Simulation summary

[r2SCAN meta-GGA] Sc2RuInC(110) surface (P4/mmm), RuInC-terminated, with 2 Sc beneath: work function Φ = 4.60 eV
[r2SCAN meta-GGA] Rh2Al9(001) surface (P2_1/c), Al-terminated, with 3 Al beneath: work function Φ = 4.03 eV
[r2SCAN meta-GGA] Sr2Pd2Ge(111) surface (Fdd2), Sr-terminated, with Ge beneath: work function Φ = 2.20 eV
[r2SCAN meta-GGA] eta-MgZn2(10-11) surface (P6_3/mmc), terminated by half a layer of Mg, with MgZn beneath: work function Φ = 4.02 eV
[r2SCAN meta-GGA] ordered CoGa0.5Al0.5(111) surface (P4/mmm), Co2GaAl-terminated, with Co2GaAl beneath: work function Φ = 4.67 eV
[r2SCAN meta-GGA] post-perovskite calcium iridate(001) surface, O-terminated, with Ir beneath: work function Φ = 5.36 eV
[r2SCAN meta-GGA] SrPdSi3(001) surface (I4mm), Pd-terminated, with 2 Si beneath: work function Φ = 4.56 eV
[r2SCAN meta-GGA] dihafnium silicide(110) surface (I4/mcm), Hf-terminated, with 2 Si beneath: work function Φ = 3.08 eV
[r2SCAN meta-GGA] Cr3Rh(111) surface (Pm-3n), terminated by half a layer of Rh, with 3 Cr beneath: work function Φ = 4.02 eV
[r2SCAN meta-GGA] V3Mo3Sb2 (R32), (10-11) surface, ending in VMoSb over Mo: work function Φ = 4.23 eV
[r2SCAN meta-GGA] CoRu7 (P-6m2), (10-11) surface, ending in 2 Ru over 2 Ru and CoRu: work function Φ = 4.56 eV
[r2SCAN meta-GGA] Ba3Ru2O7(101) surface (I4/mmm), terminated by half a layer of Ba, with O, Ba and O beneath: work function Φ = 2.37 eV
[r2SCAN+rVV10] BiHgN(010) surface (P-1), terminated by 4 N, with Bi2Hg beneath: work function Φ = 3.66 eV
[r2SCAN meta-GGA] yttrium dodecaboride(111) surface (Fm-3m), terminated by 6 B, with 3 B beneath: work function Φ = 6.19 eV [lab value: YB12 (Fm-3m): work function = 4.59 eV (298 K)]
[r2SCAN meta-GGA] Ba2Nb15O32(10-11) surface (R-3), terminated by half a layer of O, with NbO3 beneath: work function Φ = 4.65 eV
[r2SCAN meta-GGA] Co2P (Pnma), (100) surface, ending in Co over Co, P, P, Co, Co and Co: work function Φ = 4.17 eV